Calculated properties

Formula; Symmetry; Case; Theory; Remark; Theoretical band gap [eV]; measured
ordered Na₀.₅Li₁.₅BF₅; C2/m; -; DSH; -; 14.53; -
Pd2Pt2Al; C2/m; -; optB88-vdW; -; 0.00; -
B₂NAs; P4̄m2; uniaxial ε_[001] = +1.6%, ε_⊥ = 0; r2SCAN+rVV10; doubtful: the gap is so narrow that the bands may be crossed or inverted; 0.14; -
BiTaO4; Cm; -; WC; -; 2.86; BiTaO4 (phase not stated): band gap 2.7 eV